First-principles data

Calculations on La$_5$Pt$_4$Au (space group Immm, orthorhombic) with DFT (r2SCAN) yield a DOS at the Fermi level (SOC included) of 0.50 per eV per atom.
With DFT (r2SCAN), we obtain for Cs$_3$KCdCl$_6$ (space group R$\bar{3}$c, rhombohedral) a r2SCAN band gap without spin-orbit coupling of 4.88 eV.
Calculations on TiNb$_6$Pt (space group Amm2, orthorhombic) with DFT (r2SCAN) yield a real dielectric function ε$_1$(633 nm) of -13 and an imaginary permittivity ε″ at 633 nm of 26.
With r2SCAN+rVV10, we obtain for Na$_3$La$_2$PuSe$_6$ (space group C2/m, monoclinic) an electron effective mass along the b axis of 9.6 m₀ and a m$_e$* (9° from [10$\bar{1}$]) of 30 m₀.
Calculations on La2SiO4(CN2) (space group P-1) with DFT (r2SCAN) yield a shear modulus μ of 41.0 GPa, a Young's modulus of 107 GPa, a negative ratio of transverse to axial strain of 0.31, a calculated density of 4.83 g/cm³, a K of 80.3 GPa and a Ranganathan–Ostoja-Starzewski anisotropy index of 2.1.
Calculations on ZnH$_2$Cl$_2$ (space group P4$_2$/mmc, tetragonal) with r2SCAN+rVV10 yield a mean atomic volume of 18.1 Å^3/atom.
With DFT (r2SCAN), we obtain for Ba$_2$Ag$_5$Zn$_3$ (space group P$\bar{4}$m2, tetragonal) a Drude plasma energy ħΩ_p of 3.99 eV, a square root of the mean-square Fermi velocity of 6.59 ×10⁵ m/s, a product of resistivity and mean free path of 21.4 ×10⁻¹⁶ Ω m², a minimum plasma frequency of 3.42 eV, a largest principal value of ω$_p$ of 4.25 eV and a ρ × λ (best axis) of 18.6 ×10⁻¹⁶ Ω m².
Calculations on Y2Rh5InAl2 (space group P4/mbm) with DFT (r2SCAN) yield an In 5p PDOS per atom integrated over occupied states of 2.1, a barycentre of the filled part of the In 5p band referenced to the Fermi energy of -2.80 eV, an Al 3p PDOS per atom integrated over occupied states of 2.0 and a barycentre of the filled part of the Al 3p band referenced to the Fermi energy of -3.27 eV.
With DFT (r2SCAN), we obtain for LaRhAl$_3$ (space group I4mm, tetragonal) a real dielectric function ε$_1$(633 nm) of -5.8 and an imaginary permittivity ε″ at 633 nm of 15.
Calculations on K(UO$_2$)$_2$(C$_2$O$_4$)$_2$(OH)·2H$_2$O (space group P2$_1$/m, monoclinic) with r2SCAN+U shifted to the HSE06 gap yield a long-wavelength refractive index of 1.65, a high-frequency dielectric constant ε$_∞$ of 2.71, a n at 589 nm of 1.67, a Δn(λ → ∞) of 0.093, a refractive-index anisotropy at 589 nm of 0.104 and an Abbe number of 35.
With DFT (r2SCAN), we obtain for Al$_2$B$_{24}$C (space group Pnn2, orthorhombic) an Al 3p PDOS per atom integrated over occupied states of 1.2, a B 2p PDOS per atom integrated over occupied states of 2.3, a barycentre of the filled part of the B 2p band referenced to the Fermi energy of -7.51 eV, a C 2p PDOS per atom integrated over occupied states of 3.4 and a barycentre of the filled part of the C 2p band referenced to the Fermi energy of -6.91 eV.
With r2SCAN+rVV10, we obtain for the Mössbauer hyperfine parameters of 119Sn in SnSb$_2$O$_3$Br$_2$ (space group P2$_1$/m, monoclinic) a Sn isomer shift δ (vs. CaSnO$_3$ or SnO$_2$) of 3.35 mm/s, a quadrupole splitting (QS) at the Sn site of 1.67 mm/s, an electric field gradient (EFG) V$_{zz}$ at tin nuclei of -19.6 ×10²¹ V/m² and an EFG asymmetry parameter η at the Sn site of 0.43.
With r2SCAN+rVV10, we obtain for CH$_7$NO (space group Pbca, orthorhombic) a density of states effective mass for electrons of 1.0 m₀, an effective density of states in the conduction band at 300 K of 2.7e+19 cm^-3, an energy distance from the lowest conduction band to the next of 0.05 eV, a hole effective mass of 7.2 m₀, a valence band DOS mass of 8.5 m₀ and a 300 K effective density of valence-band states N$_V$ of 6.2e+20 cm^-3.
With r2SCAN+rVV10, we obtain for BiHgN (space group C2/m) an average QTAIM atomic volume of Bi of 37.4 Å3, an average QTAIM atomic volume of Hg of 35.0 Å3 and an average QTAIM atomic volume of N of 18.8 Å3.
With r2SCAN+rVV10 shifted to the HSE06 gap, we obtain for CsGaHfCl$_6$ (space group P$\bar{3}$1c, trigonal) a long-wavelength refractive index of 1.76, a high-frequency dielectric constant ε$_∞$ of 3.10, a n at 589 nm of 1.81, a Δn(λ → ∞) of 0.076, a refractive-index anisotropy at 589 nm of 0.100 and an Abbe number of 19.
With hybrid DFT (HSE06), we obtain for C$_{19}$H$_{13}$ClN$_2$ (space group P$\bar{1}$, triclinic) a theoretical minimum direct band gap of 3.37 eV and a theoretical band gap including spin-orbit coupling of 3.37 eV.
With DFT (r2SCAN), we obtain for Al$_5$As$_3$Se$_3$ (space group Pmm2, orthorhombic) an elastic tensor component C$_{44}$ of 33.6 GPa, an elastic tensor component C$_{55}$ of 42.6 GPa and an elastic tensor component C$_{66}$ of 15.1 GPa.
Calculations on the Mössbauer hyperfine parameters of 193Ir in Mg$_2$Ir$_2$Al$_3$ (space group C2/m, monoclinic) with DFT (r2SCAN) yield an Ir isomer shift δ (vs. Ir metal) of 0.88 mm/s.
Calculations on Pd$_2$RhTe$_6$ (space group C2/m, monoclinic) with r2SCAN+rVV10 yield a Pd 4d PDOS per atom integrated over occupied states of 9.2, a barycentre of the filled part of the Pd 4d band referenced to the Fermi energy of -3.66 eV, a Rh 4d PDOS per atom integrated over occupied states of 8.3, a barycentre of the filled part of the Rh 4d band referenced to the Fermi energy of -3.19 eV, a Te 5s PDOS per atom integrated over occupied states of 1.9 and a barycentre of the filled part of the Te 5s band referenced to the Fermi energy of -11.93 eV.
With DFT (r2SCAN), we obtain for Hf$_2$TiN$_3$ (space group Immm, orthorhombic) a worst-axis ρ$_{0λ}$ of 18.7 ×10⁻¹⁶ Ω m².
With DFT (r2SCAN), we obtain for ZnTcF$_6$ (space group P$\bar{3}$1c, trigonal) a formation energy of -2.52 eV atom⁻¹.
With DFT (r2SCAN), we obtain for K$_6$Br$_3$Cl$_2$F (space group C2/m, monoclinic) a r2SCAN band gap without spin-orbit coupling of 5.09 eV.
Calculations on CaY$_3$Ir$_8$ (space group R3m, rhombohedral) with DFT (r2SCAN) (remark: metallic, and in good metals electrons carry most of the heat) yield a ratio of bulk modulus to shear modulus of 2.46, a longitudinal wave velocity of 4.70 km/s, a v$_t$ of 2.41 km/s, an average elastic wave velocity v$_m$ of 2.70 km/s, a θ$_D$ of 308 K and a κ$_L$,min of 0.78 W/mK.
With DFT (r2SCAN), we obtain for La$_{12}$Cu$_{10}$O$_{31}$ (space group C2, monoclinic) a μ$_{0M}$ of 0.001 T and a spin polarization of the density of states at the Fermi level of 21 %.